Calculated properties

Q: What does HSE12s give for Ga₅N₂As₂Sb (space group R3m, No. 160) (biaxial ε∥ = -1%, (0001) plane)?
A: The calculated band gap is 0.00 eV.

Task: estimate the DFT (PBEsol) result for Ga₂GeSe (space group I4̄2d, No. 122).
Answer: calculated band gap 0.33 eV